Calculated properties

With rev-vdW-DF2, we obtain for the band of the C-C stretch of CH bonded to two C and Ru (the lower in wavenumber of 2 such; one mode per cell) at the reacting site before the step O-Ru(C5H5)(CO)2* + H2O → O-Ru(OH)(CO)2* + CpH (earlier: RuCpEt(CO)2 binds at O-H and loses Et as C2H6) on hydroxylated (101) face of α-cristobalite SiO2 with 4.9 OH nm⁻² present as single silanols (simulation cell of 1.6 nm²) (remark: not checked against measurements) an IIR per cell (E ⊥ surface) of 1.3 km/mol.